Calculated properties

Compound & Space group & System & Theory & Result \\
\hline
Cu$_4$Ge$_2$Mn$_3$ & P$\bar{6}$2m & substitutional As on the Ge site, 1/6 substitution & HISS & near-Fermi-level density of states (DOS, window half-width ≈ 0.4 eV) 0.224 states/eV per atom; near-E$_F$ spin polarization -9.90 %; largest atomic spin magnetic moment 4.084 μB \\
TiPtAuCu & I-4m2 & - & HISS & near-Fermi-level density of states (DOS, window half-width ≈ 0.4 eV) 0.323 states/eV per atom \\
Zr2PdNiCu2Ga2 & P-4m2 & neutral Cu vacancy (14-fold site), 32-atom cell & DFT-HSE06 & near-Fermi-level density of states (DOS, window half-width ≈ 0.4 eV) 0.325 states/eV per atom \\
G-phase Al$_{16}$Ni$_7$Ti$_6$ & - & substitutional Fe on the Ni site (site 1 of 2), 1/7 substitution & DFT-HSE06 & near-Fermi-level density of states (DOS, window half-width ≈ 0.4 eV) 0.298 states/eV per atom \\
Ti$_2$V$_5$W$_5$ & P3m1 & substitutional Mn on the vanadium site (next to 2 Ti, 3 V and 9 W), 1/15 substitution & DFT-r2SCAN & near-Fermi-level density of states (DOS, window half-width ≈ 0.4 eV) 1.083 states/eV per atom \\
θ-Al$_2$Cu & - & substitutional Ir on the Cu site, 12.5% Ir-doped & DFT-PBEsol & near-Fermi-level density of states (DOS, window half-width ≈ 0.4 eV) 0.354 states/eV per atom \\
AuNb & Cmme & substitutional W on the Nb site, 1/16 substitution & GAM & near-Fermi-level density of states (DOS, window half-width ≈ 0.4 eV) 0.663 states/eV per atom \\
Nb2Zn3Ga & R-3m & neutral Ga-on-Nb antisite, 24-atom cell & DFT (LDA) & near-Fermi-level density of states (DOS, window half-width ≈ 0.4 eV) 0.482 states/eV per atom \\
Sc2Rh3Ga & P-3m1 & - & rMS-RPBEl & near-Fermi-level density of states (DOS, window half-width ≈ 0.4 eV) 0.265 states/eV per atom \\
AlMgNiRu & F$\bar{4}$3m & neutral Al-on-Ni antisite defect, 32 atoms per supercell & HSEsol & near-Fermi-level density of states (DOS, window half-width ≈ 0.4 eV) 0.213 states/eV per atom \\
InS$_4$Zr$_2$ & P2/m & neutral Zr vacancy (site 1 of 2), 28 atoms per supercell & DFT-PBEsol & near-Fermi-level density of states (DOS, window half-width ≈ 0.4 eV) 0.102 states/eV per atom \\
Ba2AuCuAs2 & P-6m2 & - & rev-vdW-DF2 & near-Fermi-level density of states (DOS, window half-width ≈ 0.4 eV) 0.168 states/eV per atom \\